Calculated properties

- PdGa4Al in I4/mcm, Ga_Al[0] center, 24-atom cell, from the pure elements: DFT (r2SCAN) defect formation enthalpy ΔHf 0.25 eV
- CoPTe in Pmn21, neutral P vacancy, 24-atom cell, from the pure elements: hybrid DFT (HSE06) (remark: doubtful: it includes the strain energy of another functional's geometry) defect formation enthalpy ΔHf 2.75 eV
- Ni6InSn in P-6m2, C_i[0] center, 24-atom cell, from the pure elements: mBEEF (remark: doubtful: it includes the strain energy of another functional's geometry) defect formation enthalpy ΔHf 0.28 eV
- ordered PbS0.5Te0.5 in P-1, Te_Pb[0] center (next to 2 S and 4 Te), 32-atom cell, from the pure elements: r2SCAN+rVV10+SOC (remark: doubtful: it includes the strain energy of another functional's geometry) defect formation enthalpy ΔHf 1.32 eV
- Cs5HF4 in I4/m, v_Cs[0] center (next to 4 F and 2 H), 30-atom cell, from the pure elements: DFT (PBEsol) defect formation enthalpy ΔHf 2.87 eV
- Ti4IrRh in P4/mmm, neutral Rh-on-Ir antisite, 24-atom cell, from the pure elements: DFT (r2SCAN) defect formation enthalpy ΔHf 0.31 eV
- NaSrGaF6 in P312, O_i[0] center, 27-atom cell, from the pure elements: DFT (r2SCAN) defect formation enthalpy ΔHf 2.46 eV
- ScZrTaO6 in P42nm, neutral Zr-on-Ta antisite, 36-atom cell, from the pure elements: r2SCAN+rVV10 (remark: doubtful: it includes the strain energy of another functional's geometry) defect formation enthalpy ΔHf 1.33 eV
- ordered W0.5Mo0.5Rh in Pmm2, v_Mo[0] center, 32-atom cell, from the pure elements: hybrid DFT (HSE06) (remark: doubtful: it includes the strain energy of another functional's geometry) defect formation enthalpy ΔHf 3.07 eV
- Ta2WMo2S10, v_S[0] center (next to 3 Mo) in a sheet, 30-atom cell, from the pure elements: hybrid DFT (HSE06) (remark: doubtful: it includes the strain energy of another functional's geometry) defect formation enthalpy ΔHf 2.96 eV
- GdNi2O4 in I41/a, Ni_Gd[0] center, 28-atom cell, from the pure elements: hybrid DFT (HSE06) (remark: doubtful: it includes the strain energy of another functional's geometry) defect formation enthalpy ΔHf 7.77 eV
- Zn3Se2Te in P3m1, Te_i[0] center, 48-atom cell, from the pure elements: DFT (PBEsol) defect formation enthalpy ΔHf 3.08 eV
- NaAg2SbBr6 in R3, neutral Ag vacancy (site 1 of 2), 30-atom cell, from the pure elements: DFT (r2SCAN) defect formation enthalpy ΔHf 1.09 eV
- ZrTi2VSi8 in Amm2, Va_Si[0] center (next to 4 Si, 2 Ti and 2 V), 36-atom cell, from the pure elements: DFT (r2SCAN) defect formation enthalpy ΔHf 0.64 eV
- LuPd2Si2 in I4/mmm, v_Si[0] center, 25-atom cell, from the pure elements: DFT (r2SCAN) defect formation enthalpy ΔHf 2.11 eV
- In3Al3P5Sb in Cm, Li_i[0] center, 36-atom cell, from the pure elements: hybrid DFT (HSE06) (remark: doubtful: it includes the strain energy of another functional's geometry) defect formation enthalpy ΔHf 0.62 eV